CsAuICl [Cm, monoclinic] was studied in PBEsol, where its mean distance from the Cs site to its 6 nearest neighbours equals 3.655 Å.